Computed values

* amorphous InGaZnO4, In atom (bonded to 5 O; 2.90 Å from the defect) at interstitial H (charge -1; as H on metal; nearest metals Ga at 1.6 Å, Zn at 1.7 Å, In at 2.9 Å, Zn at 3.0 Å and Zn at 3.5 Å): HSE06 on r2SCAN geometries (remark: such values missed their lab check, which had only other elements; a learned potential made the glass; usually not the lowest form at this charge; includes a lasting rearrangement of the glass) quadrupole coupling C_Q of ¹¹⁵In 157 MHz